Computed values

formula  case  functional  remark  lowest segregation energy, referenced to a substitutional site in bulk Al3Sc (negative values favour segregation) [eV]
substitutional Ru on Al sites at the Al3Sc(111)/O-terminated α-quartz SiO2(0001) coincidence interface  one solute atom per 0.87 nm², with SiO2 strained 1.7% and 1.7% to fit a 3:4 surface-cell match at 30° rotation  GGA-PBEsol  not checked against measurements; an idealized interface, with no sites tried inside the SiO2; the partner has distorted; a lower structure may exist; the solute relaxes over 1 Å off that site  -0.21
Mg-for-Sc substitution at the Σ11 (113) symmetric [1-10] tilt GB in Al3Sc (L1_2)  one solute per 1.11 nm² of boundary area  r²SCAN  not checked against measurements  -0.67